compound; space group; system; method; remark; average nearest-neighbor outward relaxation at the defect site [Å]; maximum host-atom displacement [Å]
CoRu₃Ca₂Ge₄; P4̄m2; neutral Co_Ru (site 2 of 3), 30 atoms/cell; r²SCAN; -; -0.061; 0.061
AuPt₅Mg₆; P2/m; neutral V_Pt (next to 8 Mg and 4 Pt), 24 atoms/cell; r²SCAN; -; -0.019; 0.053
InAu₂Ni; P4/mmm; neutral Ni_In, 32 atoms/cell; r²SCAN; -; -0.072; 0.125
TaZr₂HfSe₈; P2/m; neutral V_Zr (site 2 of 2), 24 atoms/cell; rVV10; doubtful: the cell, or its vacuum, may be too small for this result; 0.141; 0.985
AlFeO₄; I4₁md; neutral V_O (next to 2 Al and 1 Fe), 36 atoms/cell; r²SCAN; not the ground state; 0.218; 0.308
Ge₇Si₅; Pm; neutral V_Si (site 2 of 5), 24 atoms/cell; r²SCAN; -; -0.025; 0.392
Ga₂Ag₃Au₈; Cmmm; neutral V_Ag (12-fold site), 26 atoms/cell; r²SCAN; -; -0.056; 0.146
Ga2Al2P3As; P3m1; neutral P-on-Al antisite (next to 4 P), 32-atom cell; r²SCAN; doubtful: the k-mesh, or the interpolation on it, may be too coarse; -0.023; 0.113
Al₅Ni₂Co₅; C2; neutral Co_Ni, 36 atoms/cell; GGA-PBEsol; -; -0.003; 0.046
Ga₃Ta₂Hf₃; P3̄1m; neutral Ta_Ga, 48 atoms/cell; r²SCAN; -; 0.007; 0.257
Rh₆BSn₄; P6₃/mmc; neutral V_Sn (site 1 of 3), 44 atoms/cell; r²SCAN; -; 0.049; 0.143
ScHfZr2N4; P2/m; neutral Sc vacancy, 32-atom cell; r²SCAN; -; 0.103; 0.120
Al₅InSc₆; Immm; neutral V_Sc (next to 6 Al, 2 In and 6 Sc), 24 atoms/cell; r²SCAN; -; -0.134; 0.491
Ni₁₁YSi; C2/m; neutral Si_Ni (next to 8 Ni and 2 Si), 26 atoms/cell; GGA-PBEsol; -; -0.016; 0.103
Ga₆InAs₇; R3m; neutral V_Ga (site 1 of 6), 42 atoms/cell; r²SCAN; -; -0.177; 0.202
MoW₂NbSe₈; Cm; neutral V_Se (site 7 of 8), 24 atoms/cell; r2SCAN+D3(BJ); -; -0.121; 0.158
HfCoF₆; Fm3̄m; neutral V_Co, 32 atoms/cell; r²SCAN; -; 0.092; 0.092
SnPt₆Co; P4/mmm; neutral V_Pt (next to 2 Co, 8 Pt and 2 Sn), 32 atoms/cell; r²SCAN; -; -0.041; 0.152
PdZnF4; I-4; neutral Pd vacancy, 24-atom cell; GGA-PBEsol; -; -0.122; 0.886
LaHCl₂; R3m; neutral V_Cl (site 2 of 2), 28 atoms/cell; rVV10; -; -0.025; 0.096
Sn₂Co₂CuAg₃; R3̄m; neutral V_Co, 32 atoms/cell; GGA-PBEsol; -; -0.029; 0.333
BiAlO₄; Cmmm; neutral V_Al, 24 atoms/cell; r²SCAN; -; 0.149; 0.277
SnAl₃IrY₃Ge; P3; neutral Ir_Al, 27 atoms/cell; r²SCAN; -; -0.024; 0.276
ordered In₂.₅Ga₀.₅S₄; I4̄; neutral V_S (next to 1 Ga and 3 In), 28 atoms/cell; r²SCAN; -; -0.424; 1.030
Ta₂Ti₃Ge₃; P6₃/mcm; neutral V_Ge, 32 atoms/cell; r²SCAN; -; -0.056; 0.272
W₂NbTaS₈; P3m1; neutral V_W (site 2 of 2), 36 atoms/cell; r2SCAN+rVV10; -; 0.049; 0.326
Cu₃K₂Se₄O₁₂; P1̄; neutral V_Cu (site 1 of 2), 42 atoms/cell; r²SCAN; -; 0.249; 0.339
MoOCl₃; P2₁/c; neutral V_Cl (site 2 of 3), 40 atoms/cell; r2SCAN+rVV10; -; -0.263; 2.741
Cr₃CAs; Cmcm; neutral V_C, 30 atoms/cell; GGA-PBEsol; not the ground state; -0.085; 0.183
RaHN; I4mm; neutral V_N, 24 atoms/cell; r²SCAN; -; -0.596; 0.596
TaZr₅Si₄; P4/m; neutral V_Si, 30 atoms/cell; r²SCAN; -; 0.003; 0.066
Al₅GaP₄As₂; P3m1; neutral V_P (site 4 of 4), 36 atoms/cell; r²SCAN; -; -0.202; 0.437